amorphous TiO2, reaction Ti-O + HF → Ti-F + H-O of one molecule with one Ti-O bond, at one 1.88 Å bond picked for a low transition state, with the attacked Ti bonded to 6 O, and the leaving O to 3 Ti at angles of 94° and 131° to the bond, with the molecule beside it, before it reacts by r2SCAN+rVV10 (remark: a learned potential made the glass) → r(Ti_attacked–O_leaving) 1.89 Å, internuclear distance r between the attacked titanium and the fluorine of the attacking molecule 2.97 Å, d(F_molecule–H_transferred) 0.96 Å, distance between the leaving O and the transferred H 3.14 Å